Computed values

Q: What does r2SCAN+rVV10 give for C8H16Cl2N2OPtS (P-1)?
A: The electrons per atom (filled shells, Cl 3p) is 5.5 and the band centre from the valence band top (filled shells, Cl 3p) is -2.18 eV.

Task: estimate the r²SCAN result for scandium monogermanide (Pnma).
Answer: electrons per atom (filled shells, Sc 3d) 1.9, band centre from the Fermi level (filled shells, Sc 3d) -1.84 eV, electrons per atom (filled shells, Ge 4s) 1.4, band centre from the Fermi level (filled shells, Ge 4s) -9.07 eV, electrons per atom (filled shells, Ge 4p) 3.1 and band centre from the Fermi level (filled shells, Ge 4p) -3.14 eV

Q: What does r²SCAN give for MnFePt3 (C2/c)?
A: The electrons per atom (filled shells, Mn 3d) is 5.5, the band centre from the Fermi level (filled shells, Mn 3d) is -3.15 eV, the electrons per atom (filled shells, Fe 3d) is 6.4, the band centre from the Fermi level (filled shells, Fe 3d) is -3.99 eV, the electrons per atom (filled shells, Pt 5d) is 9.1 and the band centre from the Fermi level (filled shells, Pt 5d) is -3.58 eV.

Q: What does r2SCAN+U give for Ba2V2F11 (P32)?
A: The electrons per atom (filled shells, Ba 5p) is 5.9, the band centre from the valence band top (filled shells, Ba 5p) is -10.99 eV, the electrons per atom (filled shells, V 3d) is 2.8, the band centre from the valence band top (filled shells, V 3d) is -3.69 eV, the electrons per atom (filled shells, F 2p) is 5.6 and the band centre from the valence band top (filled shells, F 2p) is -4.54 eV.